Calculated properties

Within GGA-PBEsol, yttrium zirconium nitride (Y2Zr2N3) (R-3m) is found to have a D_calc of 6.39 g/cm^3, a signed distance to the hull of all other phases (positive above) of 59 meV/atom and a DOS at the Fermi level of 0.53 per eV per atom. Within r²SCAN, SrPd2Sb2 (P4/nmm) is found to have a D_calc of 7.69 g/cm^3, a signed distance to the hull of all other phases (positive above) of -26 meV/atom, a cohesion energy of 3.83 eV per atom and a DOS at the Fermi level of 0.42 per eV per atom. Within r2SCAN+rVV10, BaAg2SiTe4 (I222) is found to have a D_calc of 5.88 g/cm^3, a signed distance to the hull of all other phases (positive above) of 13 meV/atom and a cohesion energy of 3.54 eV per atom. Mg2Si (Fm-3m) was studied in r²SCAN, where its D_calc equals 2.00 g/cm^3, its signed distance to the hull of all other phases (positive above) equals -85 meV/atom and its cohesion energy equals 2.90 eV per atom. In experiments on it, the density is 2 g/cm³ (antifluorite). Sc6RuTe2 (P-62m) was studied in r²SCAN, where its D_calc equals 5.23 g/cm^3, its signed distance to the hull of all other phases (positive above) equals -8 meV/atom, its cohesion energy equals 4.68 eV per atom and its DOS at the Fermi level equals 0.96 per eV per atom. niobium aluminum nitride (Nb3Al2N) (P4132) was studied in r²SCAN, where its D_calc equals 6.62 g/cm^3, its signed distance to the hull of all other phases (positive above) equals -38 meV/atom, its cohesion energy equals 6.00 eV per atom and its DOS at the Fermi level equals 0.33 per eV per atom. Experiment gives it a density of 6.61 g/cm³ (cubic, X-ray density from lattice parameter). Within r²SCAN, Be2PbSiP4 (I-4) is found to have a D_calc of 4.19 g/cm^3, a signed distance to the hull of all other phases (positive above) of 125 meV/atom and a cohesion energy of 3.83 eV per atom. Within r2SCAN+rVV10, perovskite LaWN3 is found to have a D_calc of 9.43 g/cm^3, a signed distance to the hull of all other phases (positive above) of -121 meV/atom and a cohesion energy of 6.69 eV per atom. Within r²SCAN, La3RhSe2 (I4/mmm) is found to have a D_calc of 6.64 g/cm^3, a signed distance to the hull of all other phases (positive above) of 40 meV/atom, a cohesion energy of 5.45 eV per atom and a DOS at the Fermi level of 0.66 per eV per atom. Within r²SCAN, K4ReO5 (I4) is found to have a D_calc of 3.98 g/cm^3, a signed distance to the hull of all other phases (positive above) of 50 meV/atom and a cohesion energy of 4.31 eV per atom. barium copper scandium sulfide (BaCuScS3) (Cmcm) was studied in r²SCAN, where its D_calc equals 4.42 g/cm^3, its signed distance to the hull of all other phases (positive above) equals -67 meV/atom and its cohesion energy equals 5.02 eV per atom. cadmium aluminum oxide (Cd3AlO4) (I-42m) was studied in r²SCAN, where its D_calc equals 6.09 g/cm^3, its signed distance to the hull of all other phases (positive above) equals 95 meV/atom, its cohesion energy equals 3.98 eV per atom and its DOS at the Fermi level equals 0.11 per eV per atom. Within r²SCAN, La2Pd3Cu2 (Cmcm) is found to have a D_calc of 8.48 g/cm^3, a signed distance to the hull of all other phases (positive above) of 58 meV/atom, a cohesion energy of 4.57 eV per atom and a DOS at the Fermi level of 0.41 per eV per atom. hafnium tin oxide (HfSnO4) (P2/c) was studied in r²SCAN, where its D_calc equals 8.27 g/cm^3, its signed distance to the hull of all other phases (positive above) equals 29 meV/atom and its cohesion energy equals 6.30 eV per atom. Within r²SCAN, Ni3ZnC (Pm-3m) is found to have a D_calc of 8.06 g/cm^3, a signed distance to the hull of all other phases (positive above) of 108 meV/atom and a DOS at the Fermi level of 0.88 per eV per atom. Within r²SCAN, Ba3OsN3 (P63/m) is found to have a D_calc of 6.58 g/cm^3, a signed distance to the hull of all other phases (positive above) of -104 meV/atom and a cohesion energy of 4.79 eV per atom.